First-principles data

GGA-PBE run on Be2 Se1 Te1 in P-4m2, no. 115 finished: formation energy = -0.54 eV/atom
LDA run on C1 Si1 in P63/mmc, no. 194 (remark: doubtful: it includes the strain energy of another functional's geometry) finished: formation energy = 0.52 eV/atom [experiment: C1 Si1 (phase not stated): formation enthalpy = -15 kcal/mol (298 K)]
GGA-PBE run on Al1 Co8 Nb3 in R3m, no. 160 finished: formation energy = -0.20 eV/atom
PET-OMAD-S+D3(BJ) (machine-learned potential) run on monoclinic Ga2S3 finished: formation energy = -0.79 eV/atom [experiment: formation enthalpy = -516.3 kJ/mol (298 K)]